Compound, Symmetry, Case, Theory, Remark, Result
Ba₂Zn₄InGe₃, P4̄m2, "neutral missing zinc atom (site 1 of 3), 30-atom supercell", DFT (PBEsol), -, electronic DOS in a window of about ±0.4 eV centered on the Fermi energy 0.338 states/eV per atom
Cr₂TaNbF₁₂, I4/mmm, -, vdW-DF2, -, magnetic moment 0.3 μ_B/atom
GeSi3, Pmm2, "neutral Si vacancy (next to 2 Ge and 2 Si), 32-atom cell", mBJ, "doubtful: the moment doesn't fit the electron count, so bands are partly filled on this k-mesh", computed largest energy gap near the Fermi level 0.416 eV; computed ε(lowest unoccupied) − ε(highest occupied) 0.000 eV
Sn2TiS4TeSe, Cm, -, r²SCAN+D3(BJ), -, mass density 4.667 g/cm³; mean nearest-neighbour (NN) spacing 2.546 Å; a 14.23 Å; b lattice parameter 3.613 Å; c 8.967 Å; lattice angle β of the conventional cell 106.8 degrees
orthorhombic FeS₂(100) slab, -, film 8.8 angstroms in thickness, optB88-vdW, -, vacuum work function 4.7 eV
Fe₄CoPdNi₂(100) slab, I4mm, film 9.0 angstroms in thickness, DFT (PBEsol), -, surface energy σ 2.6 J/m²
MnRh₅Se₈, I4̄m2, "molybdenum substitutional on rhodium (4-fold site), 1 out of 10", DFT (PBEsol), doubtful, electronic DOS in a window of about ±0.4 eV centered on the Fermi energy 0.533 states/eV per atom; spin polarisation in the vicinity of the Fermi level -9.28 %; net spin magnetic moment per cell 5.183 Bohr magnetons; highest spin magnetic moment among all atomic sites 3.386 Bohr magnetons
InGaSe₂, P3m1, "2D sheet, 3-layer-thick film", HSE06@PBE, -, computed minimum direct band gap 1.545 eV